DFT results

Formula, Symmetry, Theory, Result
Ga2GeO5, Cmcm, r2SCAN meta-GGA, net spin moment 0.00 μB per atom
NiPtSi, Pnma, r2SCAN meta-GGA, atomic volume 12.7 Å^3/atom
V2SiO5, P-1, HSE06 hybrid DFT, E_f -2.83 eV per atom
Na2MgCl4, Pbam, evGW0 from r2SCAN, Eg^dir (evGW₀) 8.71 eV
Sb3O4F (110), P2/c, r2SCAN+rVV10, E_surf 0.37 J/m²
alpha-trititanium pentaoxide (023), -, r2SCAN meta-GGA, E_surf 0.88 J/m²
AlZr8Ge7O32, I-4, HSE06 hybrid DFT, mass per unit volume 5.92 g/cc; decomposition energy (negative if stable) 48 meV atom⁻¹
Hf3Cu2Ge3, Cmcm, "r2SCAN, with faces that a learned potential relaxed and DFT didn't", formation energy of a 5 nm nanoparticle from MLIP-relaxed slabs (no DFT relaxation) -0.316 eV per atom
Zr4O (11-20), R-3, DFT (PBEsol), E_surf 1.96 J/m²
Li32Ta31MoO64, Cm, r2SCAN meta-GGA, E_f -2.56 eV per atom
Hf3AsN (130), Cmcm, r2SCAN meta-GGA, workfunction 3.58 eV
FeCu3Al4, P4/mmm, r2SCAN meta-GGA, E_f -0.22 eV per atom